Within self-consistent phonons (a learned potential corrected by r²SCAN, on DFT's structure as the potential relaxed it when warm), HgLa2O2S2 [P4_2/nmc, tetragonal] is found to have a volume at 300 K from SCPH with an r2SCAN-corrected machine-learned potential of 21.02 Å^3/atom and an anharmonicity measure σ at 300 K from SCPH with an r2SCAN-corrected potential of 0.26.